## Au₂InTb₂ (#127)
DFT-r2SCAN results
average Bader charge of Tb: 1.63 e
average Bader charge of Au: -1.47 e
average Bader charge of In: -0.33 e

## MnNi5Te (P4/mmm)
DFT-r2SCAN results
average Bader charge of Mn: 0.71 e
average Bader charge of Ni: -0.13 e
average Bader charge of Te: -0.07 e

## Ni2CuAl (P4/mmm)
DFT-r2SCAN results
average Bader charge of Ni: -0.79 e
average Bader charge of Cu: -0.36 e
average Bader charge of Al: 1.94 e

## MoNiPdPt (#99)
DFT-r2SCAN results
average Bader charge of Mo: 0.77 e
average Bader charge of Ni: -0.15 e
average Bader charge of Pd: -0.12 e
average Bader charge of Pt: -0.49 e

## CH₅O₃P (#14)
r2SCAN+rVV10 results
average Bader charge of C: -0.79 e
average Bader charge of H: 0.32 e
average Bader charge of P: 3.68 e
average Bader charge of O: -1.49 e

## C₄H₁₀N₂S (#14)
r2SCAN+rVV10 results
average Bader charge of C: 0.46 e
average Bader charge of H: 0.09 e
average Bader charge of N: -1.28 e
average Bader charge of S: -0.16 e

## BiGeTe₃ (#162)
r2SCAN+rVV10 results
average Bader charge of Bi: 0.79 e
average Bader charge of Ge: 0.34 e
average Bader charge of Te: -0.38 e

## Cs₃K₂O₆Os (#12)
DFT-r2SCAN results
average Bader charge of Cs: 0.82 e
average Bader charge of K: 0.84 e
average Bader charge of Os: 2.71 e
average Bader charge of O: -1.15 e

## Co₂PtZr₈ (#12)
DFT-r2SCAN results
average Bader charge of Zr: 0.88 e
average Bader charge of Co: -2.20 e
average Bader charge of Pt: -2.64 e

## Br₃LaNSm (#12)
r2SCAN+rVV10 results
average Bader charge of La: 1.95 e
average Bader charge of Sm: 1.91 e
average Bader charge of N: -1.74 e
average Bader charge of Br: -0.71 e

## Ni₂P₂Tb (#139)
DFT-r2SCAN results
average Bader charge of Tb: 1.63 e
average Bader charge of Ni: -0.04 e
average Bader charge of P: -0.78 e

## CrO₅P (#2)
r2SCAN+U results
average Bader charge of Cr: 2.22 e
average Bader charge of P: 3.90 e
average Bader charge of O: -1.22 e